Simulation summary

crystal	symmetry	system	functional	remark	result	measured
Ti3Sn	Pm-3m	-	r²SCAN+SOC	doubtful	mean Fermi velocity 1.856 10⁵ m/s	-
GaSn3	Pm-3m, #221	-	LDA	doubtful	mean Fermi velocity 8.780 10⁵ m/s	-
GdSn	Pm-3m, #221	cell parameters taken from LaSn	PBEsol	-	mean Fermi velocity 2.867 10⁵ m/s; spin polarisation near the Fermi level -12.11 %; largest spin moment on one atom 7.066 μB	-
Pr2SiZn	P4/mmm, #123	-	r²SCAN	-	mean Fermi velocity 2.086 10⁵ m/s; spin polarisation near the Fermi level 58.00 %; largest spin moment on one atom 2.296 μB	-
RhTeZn	F-43m, #216	(110) plane strained biaxially by +2.4%	vdW-DF2	-	mean Fermi velocity 4.906 10⁵ m/s; energy relative to the unstrained cell 3.891 meV/atom; mean in-plane stress, positive in tension 1.189 GPa	-
gamma-HZr	P42/mmc, #131	(001) plane strained biaxially by -0.8%	r²SCAN	doubtful	mean Fermi velocity 3.407 10⁵ m/s	-
IrO2	R-3m, #166	-	rev-vdW-DF2	-	mean Fermi velocity 2.330 10⁵ m/s	-
NiY	P63/mmc, #194	-	r²SCAN	doubtful	mean Fermi velocity 4.591 10⁵ m/s	-
L12 Fe3Pt	Pm-3m	-0.5% biaxial strain in the (111) plane	r²SCAN	-	mean Fermi velocity 3.005 10⁵ m/s; spin polarisation near the Fermi level -78.22 %; largest spin moment on one atom 3.052 μB; energy relative to the unstrained cell 0.002 meV/atom; mean in-plane stress, positive in tension 0.496 GPa	unstrained Fe3Pt (ordered fcc, Pm-3m): ordered moment 2.7 μB (for Fe)
AgCu	P4/mmm, #123	-	WC	doubtful	mean Fermi velocity 11.62 10⁵ m/s	-
PoZr	P63/mmc, #194	-	rev-vdW-DF2	-	mean Fermi velocity 1.670 10⁵ m/s	-
Ag2AuNi	P4/mmm, #123	at p = 3 GPa	PBEsol	-	mean Fermi velocity 4.737 10⁵ m/s	-
CGaHf2	R3m, #160	at p = 8 GPa	r²SCAN+SOC	-	mean Fermi velocity 6.269 10⁵ m/s	-
AuBi	P63/mmc, #194	-	optB88-vdW	doubtful	mean Fermi velocity 9.263 10⁵ m/s	-
L12 Pt3V	-	(001) plane strained biaxially by +3%, remaining dimensions unchanged	r²SCAN-L	doubtful	mean Fermi velocity 2.469 10⁵ m/s	-
Bi2PS	R-3m, #166	-	r²SCAN	-	mean Fermi velocity 8.666 10⁵ m/s	-
Bi2Zn	P-3m1, #164	[1-100], [0001] shear strain component = +3.6%	OFR2	-	mean Fermi velocity 7.136 10⁵ m/s	-
HfNb2Cu	P4/mmm	-	HSE06	doubtful	mean Fermi velocity 4.834 10⁵ m/s	-
TiIr	Pm-3m	at 12 GPa	r²SCAN+rVV10	doubtful	mean Fermi velocity 3.036 10⁵ m/s	-
Ba2IrAu	R3m	-	r²SCAN	-	mean Fermi velocity 2.275 10⁵ m/s	-
L12 TiCo3	Pm-3m	+1.5% uniaxial strain along [111], other dimensions held	PBEsol	-	mean Fermi velocity 2.323 10⁵ m/s; largest spin moment on one atom 1.039 μB; energy relative to the unstrained cell 2.268 meV/atom	-
Lu2ZnSi	P4/mmm	-	HSE06	-	mean Fermi velocity 5.761 10⁵ m/s	-
CoNi3	P-6m2, #187	(0001) plane strained biaxially by +1%	LDA	-	mean Fermi velocity 2.431 10⁵ m/s; spin polarisation near the Fermi level -76.20 %; largest spin moment on one atom 1.644 μB; energy relative to the unstrained cell 3.312 meV/atom; mean in-plane stress, positive in tension 4.814 GPa	unstrained CoNi3 (Fm-3m): ordered moment 1.9 μB (for Co, neutron diffraction)
alpha-Ti	P63/mmc, #194	[0001], [11-20] shear strain component = +2.25%	PBEsol	-	mean Fermi velocity 2.561 10⁵ m/s; energy relative to the unstrained cell 1.152 meV/atom; shear stress 0.944 GPa	-
FeNiPd2	P4/mmm, #123	-	MVS	doubtful	mean Fermi velocity 3.578 10⁵ m/s	-
CHfSiW	R3m, #160	at p = 5 GPa	r²SCAN	-	mean Fermi velocity 3.690 10⁵ m/s	-
FeRh2Ge	Fm-3m	on the lattice of FeCo2Ge	PBEsol	-	mean Fermi velocity 2.011 10⁵ m/s; spin polarisation near the Fermi level -81.59 %; largest spin moment on one atom 2.623 μB	-
LuV2	P6/mmm	on the lattice of UV2	PBEsol	-	mean Fermi velocity 2.169 10⁵ m/s	-
AgAuCuSn	Pmmm, #47	-	r²SCAN+rVV10	doubtful	mean Fermi velocity 11.75 10⁵ m/s	-
FeSi	Pm-3m, #221	-1% uniaxial strain parallel to [001]	N12	doubtful	mean Fermi velocity 1.802 10⁵ m/s	-
ZrSiC2	Pmm2	-	rev-vdW-DF2	doubtful	mean Fermi velocity 5.709 10⁵ m/s	-
CsDyO2	R-3m, #166	cell parameters taken from RbDyO2	r²SCAN	-	mean Fermi velocity 0.564 10⁵ m/s; spin polarisation near the Fermi level -100 %; largest spin moment on one atom 4.811 μB	-